Computed values

According to r2SCAN shifted to the HSE06 gap, AgCr₅S₈ [P2₁/m] has a refractive index at 589 nm (at 20° from c) of 3.73, a refractive index at 589 nm (along b) of 3.92 and a refractive index at 589 nm (at 27° from a) of 4.04. According to r2SCAN+U shifted to the HSE06 gap, CoF₅Ru [C2/c] has a refractive index at 589 nm (at 18° from c) of 1.70, a refractive index at 589 nm (at 14° from b) of 1.71 and a refractive index at 589 nm (at 36° from a) of 1.76. According to r2SCAN shifted to the HSE06 gap + spin-orbit coupling, BiSb3Te6 [P21/m] has a refractive index at 589 nm (along b) of 4.57, a refractive index at 589 nm (at 27° from a) of 4.84 and a refractive index at 589 nm (at 11° from c) of 4.91. At the r2SCAN shifted to the HSE06 gap level, AcNpO₆Ti [P312] shows a refractive index at 589 nm (across c) of 2.21 and a refractive index at 589 nm (along c) of 1.96. At the r2SCAN+rVV10 shifted to the HSE06 gap level, AlPSSe₃ [P1] shows a refractive index at 589 nm (at 25° from c) of 2.54, a refractive index at 589 nm (at 37° from b) of 2.60 and a refractive index at 589 nm (at 30° from a) of 2.64. At the r2SCAN+rVV10 shifted to the HSE06 gap level, Br₆CsLaTl₂ [R3] shows a refractive index at 589 nm (across c) of 1.89 and a refractive index at 589 nm (along c) of 1.86. According to r2SCAN shifted to the HSE06 gap, MnNa₂S₆Sn₂ [C2/m] has a refractive index at 589 nm (perpendicular to the ab plane) of 2.32, a refractive index at 589 nm (at 45° from b) of 2.61 and a refractive index at 589 nm (at 45° from a) of 2.64. At the r2SCAN+rVV10 shifted to the HSE06 gap level, C40H24S2 [P-1] shows a refractive index at 589 nm (at 36° from a) of 0.42, a refractive index at 589 nm (at 53° from c) of 1.82 and a refractive index at 589 nm (at 49° from c) of 2.35. At the r2SCAN shifted to the HSE06 gap level, scheelite-type NaO₄Re shows a refractive index at 589 nm (across c) of 1.99 and a refractive index at 589 nm (along c) of 1.98. According to r2SCAN shifted to the HSE06 gap, CoLi₇N₄ [P4₂/nmc] has a refractive index at 589 nm (across c) of 4.37 and a refractive index at 589 nm (along c) of 2.91. According to r2SCAN+U shifted to the HSE06 gap, CrLi₄O₆Sn [C2] has a refractive index at 589 nm (at 15° from c) of 1.92, a refractive index at 589 nm (at 35° from a) of 2.09 and a refractive index at 589 nm (along b) of 2.15. According to r2SCAN+rVV10 shifted to the HSE06 gap, C₁₀H₁₃BrO₄S [P1̄] has a refractive index at 589 nm (at 48° from c) of 1.67, a refractive index at 589 nm (at 45° from a) of 1.72 and a refractive index at 589 nm (at 43° from c) of 1.76. At the r2SCAN+rVV10 shifted to the HSE06 gap level, C₃H₁₁N₆O₃PS₂ [P1̄] shows a refractive index at 589 nm (at 51° from a) of 1.71, a refractive index at 589 nm (at 42° from a) of 1.80 and a refractive index at 589 nm (at 33° from b) of 1.87. According to r2SCAN+U+rVV10 shifted to the HSE06 gap, Cl₆CrNaSc [C2/c] has a refractive index at 589 nm (at 34° from c) of 1.75, a refractive index at 589 nm (at 36° from a) of 1.80 and a refractive index at 589 nm (along b) of 1.82. According to r2SCAN+U shifted to the HSE06 gap, Ba2MnNbO6 [I4/mmm] has a refractive index at 589 nm (across c) of 2.30 and a refractive index at 589 nm (along c) of 2.15. According to r2SCAN+rVV10 shifted to the HSE06 gap, C₆H₁₇Ag₂N₃O₅S₂ [P2₁] has a refractive index at 589 nm (at 21° from a) of 1.84, a refractive index at 589 nm (at 37° from c) of 1.88 and a refractive index at 589 nm (along b) of 1.91.